Q: What does rev-vdW-DF2 give for solid Cu(C5H2F7N2)2 (C5H2F7N2 has SMILES N=C(C(F)=C([NH-])C(F)(F)F)C(F)(F)F) (molecular crystal, space group P42/n, 4 formula units per primitive cell) (remark: this method missed its lab check on differences between like compounds; probably too high, as the crystal has no thermal expansion or disorder)?
A: The entropy change on sublimation at 298 K and 1 bar is 218 J/(mol K).

Task: estimate the rev-vdW-DF2 result for solid Na(C10H20O5)(hfac) (C10H20O5 has SMILES C1COCCOCCOCCOCCO1) (P-1 molecular crystal, primitive cell of 2 formula units, disorder represented by an ordered model) (remark: this method missed its lab check on differences between like compounds; probably too high, as the crystal has no thermal expansion or disorder).
Answer: entropy change on sublimation at 298 K and 1 bar 269 J/(mol K)

Q: What does rev-vdW-DF2 give for the sublimation Al2(NMe2)4(Me)2(s) → Al2(NMe2)4(Me)2(g) (molecular crystal, space group P21/c, 4 formula units per primitive cell, hypothetical packing copied from the Ga analogue, an ordered model of a disordered crystal) (remark: this method missed its lab check on differences between like compounds; probably too high, as the crystal has no thermal expansion or disorder)?
A: The entropy change on sublimation at 298 K and 1 bar is 216 J/(mol K).

Q: What does rev-vdW-DF2 give for solid Au(C12H27P)(C6H9) (C12H27P has SMILES CC(C)(C)P(C(C)(C)C)C(C)(C)C, C6H9 has SMILES [C-]#CC(C)(C)C) (molecular crystal, space group Pna2₁ (C₂ᵥ⁹, No. 33), Z = 4) (remark: this method missed its lab check on differences between like compounds; probably too high, as the crystal has no thermal expansion or disorder; a very soft mode may overstate the entropy and pressure)?
A: The entropy change on sublimation at 298 K and 1 bar is 244 J/(mol K).